Calculated properties

Task: estimate the ωB97M-V/SMD//B3LYP-D4 result for the cleavage of the Sc–O bond by HCl in water for the Sc(OH)2(H2O)-OSc(OH)2(H2O) cluster model of Sc2O3 (1 M pre-complexed etchant, +3 explicit H2O, new metal-ligand bond forms first) (remark: this method missed its lab check; the change with temperature is unreliable; the metal has fewer neighbors than in many solids, so may react far more easily than its film; the metal may hold too few waters; ωB97M-V's barriers on metals are below measured ones; forms with a further bridge, which can be much lower, were left out).
Answer: Δ‡G at 80 °C (greatest increase from the reactants or any preceding local minimum) 50.0 kJ/mol and log10 of the reaction rate per bond in 1/s from the Eyring equation at 80 °C with the preassociated etchant complex at 1 M 5.5

Task: estimate the r2SCAN on r2SCAN+rVV10 geometries result for a surface Al atom (bonded to 4 O, and to Cl of the adsorbate; 0.8 Å above the adsorbate-free surface's top heavy atom) beside reacted WOCl4 (split into Cl2OW (on Al and O) and 2 × Cl (on Al)) on clean α-Al2O3(0001) (adsorption density 0.73 nm⁻²) (remark: other products may be lower).
Answer: ground-state QTAIM charge of Al 2.48 e and QTAIM charge of Al in the presence of the core hole, including the hole's charge 2.88 e

Q: What does PBEsol give for diffusion of the pair of substitutional Zr and a vacancy on Al sites along the Σ3 (112)[1-10] symmetric tilt grain boundary in L12 Al3Sc (remark: not checked against measurements)?
A: The activation energy for migration along [1-10] is 2.66 eV, the activation energy for migration along [11-1] is 2.65 eV, the lowest-direction migration energy relative to bulk is 1.60 eV and the migration barrier in the easiest direction minus the bulk's, plus the segregation energy is -0.62 eV.

Q: What does PBEsol give for CdTe (F-43m) (in uniaxial strain normal to (100), lateral lattice held)?
A: The true axial stress σ_t under 1.2% tensile strain is 0.63 GPa, the true axial stress σ_t under 3% tensile strain is 1.53 GPa, the true axial stress σ_t under 6% tensile strain is 2.94 GPa, the true axial stress σ_t under 9% tensile strain is 4.23 GPa, the true axial stress σ_t under 12% tensile strain is 5.40 GPa and the true axial stress σ_t under 15% tensile strain is 6.46 GPa.

Q: What does rev-vdW-DF2 give for the reaction 1/3 [CuCl]3(g) + 1/2 chd(g) → Cu(s) + 1/2 C6H6(g) + HCl(g) (chd: 1,3-cyclohexadiene) (remark: this method missed its lab check, putting depositions too far uphill)?
A: The reaction energy (electronic) is -0.33 eV, the Δ_rG at 200 °C, p_i = 1 bar for every gas is -0.76 eV, the Δ_rG at 300 °C, p_i = 1 bar for every gas is -0.83 eV and the Δ_rG at 400 °C, p_i = 1 bar for every gas is -0.90 eV.

Q: What does RPBE on rescaled r2SCAN geometries give for carbon trapped by the niobium vacancy in trigonal Nb2N (P-31m) (vacancy creation plus C insertion beside 5 Nb and 2 N, CH4 dissociating to supply C and give off H2, removed Nb at the pure element's chemical potential) (remark: not checked against measurements; a site further from the vacancy may bind it more)?
A: The solution energy E_sol excluding zero-point energy is 3.68 eV and the heat of solution with the ZPE correction calculated in r2SCAN is 3.14 eV.

Q: What does ωB97M-V/SMD//B3LYP-D4 give for the second transition state in the aqueous oxidation of the Si-Si bond of SiH-Si under the dimer of a nine-atom cage cut from Si(100) and capped with H (a cluster model of silicon) by peracetic acid (3 further explicit waters, etchant at 1 mol/L, multistep oxidation; at this point: Si-O forms, Si-Si breaks and O-O breaks)?
A: The Si(central)–Si(leaving) Wiberg index is 0.76, the IAO net charge q(Si) of the central atom is 0.01 e, the net atomic charge of the leaving Si from IAO population analysis is 0.57 e and the Wiberg bond order of the Si–O bond being formed is 0.14.

Q: What does TASK give for nitrogen substituting for oxygen near the interface of amorphous Al2O3 on amorphous In3GaZn2O8 (distance from interface 1 into the amorphous In3GaZn2O8: 0.1 Å) (remark: one site in one model; a metastable level in HSE06; the glass itself may hold the carrier; includes a wider rearrangement of the stack; its depth differs with its charge; the same calculation in HSE06 missed its lab check)?
A: The (+2/+1) charge transition level above the VBM of amorphous In3GaZn2O8 is 1.49 eV.

Task: estimate the harmonic transition-state theory on optB88-vdW//rev-vdW-DF2 result for the reaction NiCp(NO)* → Ni(cyclo[CCHCHCHCH])(NO)* + H* on Si-terminated NiSi2(111) precovered with 7.8 Cl per nm² (surface cell area 1.15 nm²) (remark: the same calculation in rev-vdW-DF2 missed its lab check on clean surfaces' barriers; the surface itself rearranges; the layer rearranges into a higher form than its reference, and a lower one may exist; any barrier to entering the layer is left out; may be too fast, as any rise to the separated fragments isn't counted).
Answer: base-10 logarithm of the reaction probability per incident gas molecule at 300 °C, if not blocked by the layer -19.9

Q: What does r2SCAN+rVV10 give for I-covered Ir(100) at a coverage of 13.6 I atoms/nm², starting from the clean surface (1.18 nm² surface cell) (remark: a rebuilt layer, which a real surface needn't reach; from a provisional projection)?
A: The ⟨ICOHP⟩ of intact Ir–Ir back bonds, before modification, surface Ir sites taking up 2 added I is -1.61 eV and the back-bond strength as mean ICOHP after modification, intact Ir–Ir bonds of surface Ir bonded to 2 added I is -1.53 eV.

Q: What does HISS give for Ni at an interstitial site in monoclinic HfO2 (overall spin moment 1 μB when the defect charge is -1, 0 μB when it is -2) (remark: one charge is never the lowest (negative U); a lower electronic state was found; one vibration describes it poorly; the host also self-traps holes; such values missed their lab check)?
A: The luminescence band width at 0 K for capture of a hole by the defect with charge -2 is 0.45 eV.

Q: What does PBEsol on HSE06 geometries give for Cr on the Ga site in zincblende GaAs (F-43m) (charge 0, spin 3/2, about C3v symmetry, nucleus: As with 4 Ga at 2.45 Å, 6.25 Å from the atom with the most spin, mean of 3 alike) (remark: the isotropic part lacks core polarization; in a test radical the isotropic part was over 25% off the all-electron value)?
A: The isotropic part of the ⁷⁵As hyperfine interaction is 13.3 MHz and the b(⁷⁵As) (anisotropic hf term, A∥ = a + 2b) is 0.06 MHz.

Task: estimate the r2SCAN+rVV10 result for EtSH adsorbed on α-cristobalite SiO2(101) with 4.9 Si-H per nm² (undissociated, 0.61 molecules/nm²) (remark: not checked against measurements).
Answer: ΔE_ads (negative means binding) -0.32 eV

Task: estimate the PBEsol on HSE06 geometries result for Ca on the Al site paired with Zn on the Al site in wurtzite AlN (charge +1, spin 3/2, about Cs symmetry, nucleus: Al with 4 N at 1.85 to 1.95 Å, 1.95 Å from the atom with the most spin, mean of 2 alike) (remark: a state with opposed spins is lower; the ground state is unsure; the isotropic part lacks core polarization).
Answer: isotropic component of the aluminum-27 hyperfine interaction -5.68 MHz and b(²⁷Al) = (A_∥ − A_iso)/2 0.16 MHz

Q: What does r2SCAN+rVV10 on rescaled r2SCAN geometries give for oxygen trapped by the nickel vacancy in orthorhombic NiSi (Pnma) (remark: not checked against measurements)?
A: The log10 of the vacancy-to-host-atom ratio at which half of the oxygen is trapped at 100 °C is -29.9, the log10 of the vacancy-to-host-atom ratio at which half of the oxygen is trapped at 400 °C is -16.6 and the log10 of the vacancy-to-host-atom ratio at which half of the oxygen is trapped at 800 °C is -10.4.

Task: estimate the r2SCAN+rVV10 result for Na-substituted perovskite KTaO3 (2 Na on K sites per 8 formula units) (unstressed P4/mmm structure, one quasi-random configuration, a ≤ b ≤ c in pseudocubic notation) (remark: this method missed its lab check; its symmetry isn't settled; its force constants are noisier than usual; the soft mode is very sensitive to the pseudopotentials).
Answer: soft-mode frequency (E ∥ a) 52 cm^-1, soft-mode wavenumber along b 52 cm^-1, soft-mode wavenumber along c -9 cm^-1, Δε_soft/ε_ion along a 0.80, fractional soft-mode contribution to ε_ion along b 0.80 and c-axis soft-mode contribution normalized to the c-axis ionic dielectric constant 1

Q: What does LC-ωPBE-D3(BJ)/SMD//B3LYP-D4 with no outer waters give for the aqueous conversion of [Zr(C6H5O3)(OH)3(H2O)] (distorted octahedral, singlet, ligand bound by 1 carbonyl O and 1 phenolic O) to [Zr(C6H5O3)(OH)3(H2O)2] (pentagonal bipyramidal, singlet, ligand bound by 1 carbonyl O and 1 phenolic O) (balanced by liquid water; ligand, in any protonation state: maltolate) (remark: not checked against measurements)?
A: The change in standard Gibbs free energy at 25 °C is 31.8 kJ/mol.

Task: estimate the LAK on r2SCAN geometries result for a Zn atom (bonded to 4 O; 3.92 Å from the defect) at interstitial H (charge -1; as H on metal; nearest metals In at 1.9 Å, Ga at 1.9 Å, Zn at 2.0 Å, Ga at 3.1 Å and Ga at 3.3 Å) in amorphous mixed oxide of indium, gallium and zinc in the atomic proportions 1:3:2 (remark: such values missed their lab check; a learned potential made the glass; usually not the lowest form at this charge).
Answer: ⁶⁷Zn quadrupolar coupling constant C_Q 25.9 MHz

Q: What does HSE06-D3(BJ)//r2SCAN+rVV10 give for the reaction Sn* + 4 CH3SH(g) → Sn vacancy holding 4 H + Sn(SCH3)4(g) at a top Sn atom (originally bonded to 5 O) on SnO2 (rutile, P4₂/mnm, clean (110) surface) (1.29 nm² surface cell) (remark: r2SCAN+rVV10 missed its lab check on which materials etch; sensitive to the slab's thickness)?
A: The overall reaction energy per atom removed is -2.33 eV.

Q: What does RPBE on rescaled r2SCAN geometries give for N at an interstitial site in cubic CoSi (P213) (energetically preferred site, N with 2 Si and 3 Co neighbors, referenced to N2 gas) (remark: not checked against measurements)?
A: The solution energy E_sol excluding zero-point energy is 3.10 eV and the heat of solution with the ZPE correction calculated in r2SCAN is 3.15 eV.

Q: What does r2SCAN give for an In atom (bonded to 5 O; 3.16 Å from the defect) at an O vacancy holding two H (charge 0; as two H on metals; the missing O was bonded to 2 In and 1 Ga; nearest metals In at 1.8 Å, In at 2.1 Å, Ga at 2.9 Å, In at 3.2 Å and In at 3.5 Å) in amorphous mixed oxide of indium, gallium and zinc in the atomic proportions 10:1:1 (remark: not checked against measurements; a learned potential made the glass; with the core hole its sign may differ)?
A: The initial-state In 1s core-level binding energy shift relative to the In average in the defect-free film is 0.08 eV and the defect-induced initial-state shift in the In 1s binding energy of the same atom is 0.02 eV.

Task: estimate the r2SCAN-D4//ωB97X-D3(BJ) result for gaseous Cr(CO)4(PH3) (name: tetracarbonyl(phosphine)chromium) (remark: not checked against measurements; the double hybrid and the other functionals disagree).
Answer: IP_vert 7.84 eV

Task: estimate the r2SCAN result for Li/B co-substituted ZnO in the layered hexagonal phase, kept flat, with cation-site fractions of 4.17% and 4.17%, respectively (σ = 0, single SQS configuration, Zn44Li2B2O48) (remark: not checked against measurements).
Answer: cell length a 3.356 Å and c-axis lattice parameter 4.578 Å

Q: What does r2SCAN give for a Zn atom (bonded to 4 O; 2.97 Å from the defect) at an O vacancy (charge +2; the missing O was bonded to 2 In and 1 Zn; nearest metals In at 2.4 Å, In at 2.4 Å, Zn at 2.7 Å, Zn at 3.0 Å and Zn at 3.4 Å) in amorphous In-Zn oxide (In:Zn = 1:3) (remark: not checked against measurements; a learned potential made the glass; without the cell's charged background, about 0.2 eV higher per unit of positive charge; with the core hole its sign may differ)?
A: The initial-state Zn 1s core-level binding energy shift relative to the Zn average in the defect-free film is 0.22 eV and the defect-induced initial-state shift in the Zn 1s binding energy of the same atom is 0.06 eV.

Task: estimate the LAK on r2SCAN geometries result for an O atom (bonded to 3 In; 3.10 Å from the defect) at an O vacancy holding one H (charge -1; as H on metal; the missing O was bonded to 2 In and 2 Ga; nearest metals Ga at 1.7 Å, Ga at 1.9 Å, In at 2.9 Å, In at 3.4 Å and In at 3.4 Å) in amorphous mixed oxide of indium, gallium and zinc in the atomic proportions 3:2:1 (remark: such values missed their lab check; a learned potential made the glass; it may ionize in a larger cell; metals trap two of the electrons, and in HSE06 such forms are almost never as stable as charge +1; includes a lasting rearrangement of the glass).
Answer: C_Q (e²qQ/h) of ¹⁷O 4.40 MHz

Q: What does PW6B95-D3(BJ)//ωB97X-D3(BJ) give for the product complex of the gas-phase ligand exchange Cu(dmap)2 + Al(CH3)3 → Cu(dmap)(CH3) + Al(dmap)(CH3)2 (doublet; dmap: 1-dimethylamino-2-propoxide) (remark: not checked against measurements)?
A: The relative enthalpy at 298 K (vs. separated reactants) is -234.6 kJ/mol.

Task: estimate the PW6B95-D3(BJ) on a saddle from the learned potential OrbMol-v2 result for the gas-phase oxidative addition of SiH2Cl2 to Ir(CH2CHCH2)(CO)3 to form IrH(CH2CHCH2)(SiHCl2)(CO)3 (remark: not checked against measurements; DFT didn't confirm this saddle).
Answer: singlet transition-state energy without ZPE relative to the free reactants 31.1 kJ/mol

Q: What does r2SCAN on HSE06 geometries give for vanadium (V, which isn't a vacancy) on Si's site next to a vacancy of C in 4H-SiC (P63mc) (4H polytype, charge +1, spin 1, on the hexagonal site of C and the hexagonal site of Si, about C3v symmetry, nucleus: C with 4 Si at 1.88 to 1.89 Å, 3.83 Å from the atom with the most spin, mean of 3 alike) (remark: in a test radical the isotropic part was over 25% off the all-electron value)?
A: The carbon-13 contact hyperfine coupling is 0.93 MHz and the dipolar ¹³C hyperfine coupling constant T (A∥ = a_iso + 2T) is 0.33 MHz.

Task: estimate the rev-vdW-DF2 result for the step Al(C2H5)2* + CuI* → Al(C2H5)2I* + Cu* on the η2-CuAl(001) surface terminated by Al/Cu (setting b < c < a).
Answer: breaking Cu-I bond distance at the TS 3.88 Å, Al···I distance in the TS geometry (bond making) 4.18 Å, magnitude of the imaginary frequency at the transition state in the rigid-slab approximation 24 cm^-1, total net Bader charge of the adsorbed species in the TS geometry -1.09 e and zero-point vibrational energy correction to the forward reaction barrier -0.01 eV

Task: estimate the PBEsol result for randomly distributed Rh_Ni substitutional defects in cubic NiAl (Pm-3m) (11.8 defects per 100 lattice sites, i.e. 24% of the Ni sublattice).
Answer: typical spacing from one rhodium atom to the closest other rhodium atom 2.91 Å, typical interatomic distance from rhodium to the closest nickel atom 2.86 Å, typical interatomic distance from rhodium to the closest aluminum atom 2.52 Å, typical spacing from one nickel atom to the closest other nickel atom 2.87 Å, typical interatomic distance from nickel to the closest aluminum atom 2.47 Å and typical spacing from one aluminum atom to the closest other aluminum atom 2.83 Å

Task: estimate the r2SCAN ΔSCF on HSE06 geometries result for a Hf atom (bonded to 8 O at 2.04 to 2.66 Å; 4.7 Å from the defect's centre; 0.7 Å into the orthorhombic Hf0.5Zr0.5O2 from the interface) at an O vacancy with added H (charge +3; 1.4 Å into the amorphous SiO2 from the interface) in a stack of o-phase Hf0.5Zr0.5O2(100) on an amorphous SiO2 layer (remark: atoms' shifts narrowly missed their lab check; one small model of the interface; the alloy is an ordered stand-in; includes a wider rearrangement of the stack; atoms move off their sites; the passivant doesn't stay bonded at the defect; the frozen core made Hf's shifts 21% too large in test molecules).
Answer: hafnium 4f binding-energy shift relative to the mean line inside defect-free orthorhombic Hf0.5Zr0.5O2 1.34 eV

Task: estimate the PBEsol result for the band of the symmetric W-F stretch of F bonded to W (one mode per cell) at the reacting site after the step WF5* → WF4* + F* (earlier: WF6 dissociates at its bond to F) on pristine Ru(0001) (cell area 1.0 nm²) (remark: not checked against measurements; the product may have lower forms).
Answer: IR intensity per cell with the field normal to the surface 57 km/mol